At the r²SCAN level, ZrTaSi (space group Pnma) shows an average Bader volume per Zr atom of 14.9 Å3, an average Bader volume per Ta atom of 18.3 Å3 and an average Bader volume per Si atom of 20.7 Å3.

According to r²SCAN, SrAu$_4$Ga$_4$ (space group P4$_2$/nmc) has an average Bader volume per Sr atom of 20.1 Å3, an average Bader volume per Au atom of 25.0 Å3 and an average Bader volume per Ga atom of 15.5 Å3.

At the r²SCAN level, ZnSiAsP (space group I2$_1$2$_1$2$_1$) shows an average Bader volume per Zn atom of 14.9 Å3, an average Bader volume per Si atom of 10.9 Å3, an average Bader volume per As atom of 27.9 Å3 and an average Bader volume per P atom of 27.0 Å3.

At the r²SCAN+rVV10 level, C$_{14}$H$_8$O$_4$ (space group P2$_1$/c) shows an average Bader volume per C atom of 9.7 Å3, an average Bader volume per H atom of 5.0 Å3 and an average Bader volume per O atom of 15.7 Å3.

According to r²SCAN+U+rVV10, FeGe2F6 (space group C2/c) has an average Bader volume per Fe atom of 10.0 Å3, an average Bader volume per Ge atom of 16.3 Å3 and an average Bader volume per F atom of 14.3 Å3.

According to r²SCAN, Sc2Fe6Ge3 (space group P-62m) has an average Bader volume per Sc atom of 11.4 Å3, an average Bader volume per Fe atom of 13.3 Å3 and an average Bader volume per Ge atom of 20.7 Å3.

According to r²SCAN, Cu3Te2S2 (space group C2/m) has an average Bader volume per Cu atom of 13.4 Å3, an average Bader volume per Te atom of 29.2 Å3 and an average Bader volume per S atom of 22.3 Å3.

According to r²SCAN+rVV10, CsLaSiSe4 (space group P2_1) has an average Bader volume per Cs atom of 39.1 Å3, an average Bader volume per La atom of 22.1 Å3, an average Bader volume per Si atom of 7.8 Å3 and an average Bader volume per Se atom of 37.3 Å3.

At the r²SCAN level, La$_2$Pt$_3$Ge$_4$Si (space group P$\bar{4}$m2) shows an average Bader volume per La atom of 21.2 Å3, an average Bader volume per Pt atom of 23.3 Å3, an average Bader volume per Ge atom of 16.2 Å3 and an average Bader volume per Si atom of 18.2 Å3.

According to r²SCAN+rVV10, C$_8$H$_8$Br$_2$O$_6$ (space group P2$_1$/c) has an average Bader volume per C atom of 8.6 Å3, an average Bader volume per H atom of 2.6 Å3, an average Bader volume per O atom of 17.1 Å3 and an average Bader volume per Br atom of 31.8 Å3.

At the r²SCAN level, PdAu6In (space group Amm2) shows an average Bader volume per Pd atom of 16.3 Å3, an average Bader volume per Au atom of 18.2 Å3 and an average Bader volume per In atom of 15.0 Å3.

According to r²SCAN, Ti11Au4Zn9 (space group Cmmm) has an average Bader volume per Ti atom of 11.8 Å3, an average Bader volume per Au atom of 23.4 Å3 and an average Bader volume per Zn atom of 17.9 Å3.